At the r2SCAN meta-GGA level, MgAl2Nb6C3 (space group #8) shows a mean separation ⟨d⟩ between magnesium and its 12 closest neighbors of 3.030 Å and a mean separation ⟨d⟩ between aluminum and its 12 closest neighbors of 3.022 Å.
According to r2SCAN meta-GGA, Mg2CdSc6In3 (space group #12) has a mean separation ⟨d⟩ between magnesium and its 12 closest neighbors of 3.165 Å and a mean separation ⟨d⟩ between cadmium and its 12 closest neighbors of 3.163 Å.